Computed values

crystal  symmetry  system  method  remark  equilibrium activation energy for diffusion by the N vacancy mechanism, relative to its most stable site (Zr-rich limit) [eV]  Q (V_N mechanism, equilibrium, N-rich, from the most stable site) [eV]
zirconium nitride  Fm3̄m  dissolved Pt, rich limits set by the pure elements or spontaneous vacancies, ignoring other compounds  r2SCAN meta-GGA  this method missed its lab check  3.39  7.43